Computed values

| crystal | symmetry | case | functional | remark | result |
|---|---|---|---|---|---|
| In3AlP2As2 | C2, no. 5 | point defect Cu_i^×, relative to the pure elements, supercell of 32 atoms | DFT-PBEsol | doubtful | E_f 1.5 eV |
| VWFe2 (110) | P4/mmm, no. 123 | 5.8 Å thick film | DFT-PBEsol | doubtful | net spin moment 0.2 Bohr magnetons per atom |
| Sr2ZrAlO6 | I4/mmm | N substituting for O, 1 in 18 | HSEsol | - | mean density of states in a window of roughly ±0.4 eV centred on EF 0.135 states/eV per atom |
| CaNi2Cu4 (101) | I4/mmm, no. 139 | 11.3 Å thick film | DFT (LDA) | - | vacuum work function 4.9 eV |
| MgNi2Ga | P4/mmm, no. 123 | - | HISS+SOC | - | mean density of states in a window of roughly ±0.2 eV centred on EF 0.347 states/eV per atom; avg. Fermi velocity vF 7.384 10⁵ m/s |
| La3Rh2In3 | P-62m | (10-10) surface, 6.6 Å film | DFT (r2SCAN) | - | mean NN distance 2.816 Å; separation of the film's two opposite outermost atomic planes 5.280 Å; shortest interatomic distance d_min 2.620 Å |
| RaSr3S4 | Cmmm, no. 65 | - | GAM | - | static dielectric constant 14 |
| Pd4Ni2Ge2Si (010) | Amm2, no. 38 | 21.7 Å thick film | hybrid DFT (HSE06) | - | computed energy gap 0.0 eV |
| Ta2TiNi3Al18 | C2, no. 5 | - | r2SCAN+rVV10 | doubtful: it includes the strain energy of another functional's geometry | ΔEf -0.3 eV/atom |
| Y7LuC3N | R3m, no. 160 | - | HSE12s | - | mean density of states in a window of roughly ±0.4 eV centred on EF 0.522 states/eV per atom |
| Ta4Nb5 | P-3m1 | Pb substituting for Ta (next to 8 Nb), 1 in 16 | DFT (r2SCAN) | - | a 4.689 Å; unit-cell parameter c 8.593 Å; mean distance between the dopant and its 8 nearest neighbours 2.936 Å; atomic volume change ΔΩ/Ω0 0.921 % |
| NiTeO | P4/nmm | N substituting for O, 25% N | DFT (LDA) | - | mean density of states in a window of roughly ±0.4 eV centred on EF 0.694 states/eV per atom |
| V8Ga2PbSi | I4/mmm, no. 139 | - | PET-OMAD-S (machine-learned potential) | - | ΔEf -0.1 eV/atom |
| Ga4Al2BP7 | R3m, no. 160 | - | DSH | - | computed maximum gap around the Fermi energy 1.577 eV; computed E_gap (HOMO-LUMO) 1.577 eV |
| CaMgLa2 | P4mm, no. 99 | - | DFT-PBEsol | - | V/N 33 Å³ per atom |
| Sc2In3 (110) | P4/m, no. 83 | 10.0 Å thick film | v2-sregTM | - | vacuum work function 3.5 eV |
| InAl5P3Sb3 | P3m1, no. 156 | point defect V_Sb^× (site 1 of 3), relative to the pure elements, supercell of 48 atoms | SCAN | doubtful: it includes the strain energy of another functional's geometry | E_f 1.2 eV |
| MgZn2WO6 | R3, no. 146 | point defect Cu_Zn (3-fold site), 1 out of 8 | AM05 | doubtful: it includes the strain energy of another functional's geometry | energy of substitution 2.7 eV |
| Y3InN2 | P63/mmc | - | DFT (r2SCAN) | - | mean density of states in a window of roughly ±0.4 eV centred on EF 0.340 states/eV per atom |
| Au3SnSb2 (100) | I4/mmm, no. 139 | 6.0 Å thick film | vdW-DF2 | - | vacuum work function 4.9 eV |
| WAl5 | P6322, no. 182 | - | TASK | - | mean density of states in a window of roughly ±0.4 eV centred on EF 0.148 states/eV per atom |
| Sn4Ge4S3Se5 | Pm, no. 6 | point defect Cl_Se (site 4 of 5), 1 out of 10 | hybrid DFT (HSE06) | - | computed maximum gap around the Fermi energy 1.112 eV; computed E_gap (HOMO-LUMO) 0.000 eV |
| YPd4Zn8 | C2/m, no. 12 | - | DFT (r2SCAN) | - | mean density of states in a window of roughly ±0.4 eV centred on EF 0.418 states/eV per atom |
| RbKSc2As2O (100) | I4mm, no. 107 | 4.3 Å thick film | r2SCAN+D3(BJ)-ATM | doubtful: it includes the strain energy of another functional's geometry | surface energy per unit area 0.8 J/m^2 |